{"formula": "hydroxylated wurtzite ZnO(0001), with 5.6 bridging OH per nm²", "case": "surface Zn atom (bonded to 3 O, and to C of the adsorbate; 1.0 Å below the adsorbate-free surface's top heavy atom) beside reacted AlMe3 (split into C2H6Al (on O) and CH3 (on Zn)), coverage 0.92 per nm²", "xc": "r2SCAN ΔSCF on r2SCAN+rVV10 geometries", "remark": "its lab check passed, but had no case like this; the slab has an unscreened polarization field; other products may be lower", "final-state (screening) part of the Zn 2p3/2 shift (relative to the substrate's own line) [eV]": -0.20}